DFT results

Formula	Symmetry	System	Functional	Result
BaMg5Ga2	Immm, No. 71	V_Ba⁰ center, 32-atom supercell	SCAN	average DOS within approximately ±0.4 eV of the Fermi level 0.420 states/eV per atom
Co3PdNi6	P21/m	-	AM05	average DOS within approximately ±0.4 eV of the Fermi level 1.241 states/eV per atom; spin polarization near E_F -63.81 %; highest spin magnetic moment among all atomic sites 1.714 μ_B
hafnium diantimonide (HfSb2)	P4/nmm, No. 129	V_Sb⁰ center (5-fold site), 24-atom supercell	HISS	average DOS within approximately ±0.4 eV of the Fermi level 0.287 states/eV per atom
TiAl	P3m1	Nb substituting for Ti (site 1 of 5), 1 in 20	r2SCAN	average DOS within approximately ±0.4 eV of the Fermi level 0.818 states/eV per atom
TaNbN	Cm, No. 8	S_N center (site 2 of 2), x_S = 16.7%	r2SCAN	average DOS within approximately ±0.4 eV of the Fermi level 0.464 states/eV per atom
Sr2Pt4NiGe3	P-4m2	neutral Sr interstitial, 30-atom cell	vdW-DF	average DOS within approximately ±0.4 eV of the Fermi level 0.498 states/eV per atom
HfPdAgIn	F-43m, No. 216	Si_In center, substituted fraction x = 1/8	HSE06	average DOS within approximately ±0.4 eV of the Fermi level 0.274 states/eV per atom
TiVCSi	Pmm2, No. 25	Vac_C⁰ center, 32-atom supercell	r2SCAN	average DOS within approximately ±0.4 eV of the Fermi level 0.631 states/eV per atom
Ru2CoNiAl4	Cmmm, No. 65	-	AM05	average DOS within approximately ±0.4 eV of the Fermi level 0.400 states/eV per atom
CaTaGe	P4/nmm, No. 129	V_Ta⁰ center, 24-atom supercell	PBEsol	average DOS within approximately ±0.4 eV of the Fermi level 0.695 states/eV per atom
CaCuAl	P31m, No. 157	Ga_Al center, substituted fraction x = 1/9	WC	average DOS within approximately ±0.4 eV of the Fermi level 0.535 states/eV per atom
GaBPSb	Cm, No. 8	-	EV93	average DOS within approximately ±0.4 eV of the Fermi level 0.059 states/eV per atom